Task: estimate the r²SCAN result for alpha-Pb3V2O8 (space group C2).
Answer: rms displacement along one axis at 0 K (Pb) 0.040 Å, rms displacement along one axis at 0 K (V) 0.041 Å and rms displacement along one axis at 0 K (O) 0.067 Å

Task: estimate the r²SCAN result for spinel Cu₂GeO₄.
Answer: rms displacement along one axis at 0 K (Cu) 0.041 Å, rms displacement along one axis at 0 K (Ge) 0.035 Å and rms displacement along one axis at 0 K (O) 0.056 Å

Task: estimate the r2SCAN+rVV10 result for ordered CdTe₀.₅Se₀.₅ (space group R3m, #160).
Answer: rms displacement along one axis at 0 K (Cd) 0.049 Å, rms displacement along one axis at 0 K (Te) 0.044 Å and rms displacement along one axis at 0 K (Se) 0.047 Å

Task: estimate the r²SCAN result for Sr₂MnHfS₅ (space group Cmc2₁, #36).
Answer: rms displacement along one axis at 0 K (Sr) 0.046 Å, rms displacement along one axis at 0 K (Mn) 0.051 Å, rms displacement along one axis at 0 K (Hf) 0.035 Å and rms displacement along one axis at 0 K (S) 0.052 Å